Computed values

When a 4-atom Zn cluster on bare β-Si3N4(0001) (unreacted with the surface) is calculated with rev-vdW-DF2 (remark: the same calculation in r2SCAN+rVV10 missed its lab check; the surface is metastable, as it has a lower form), the energy of the heaped or upright form less the flat-lying form is 0.18 eV.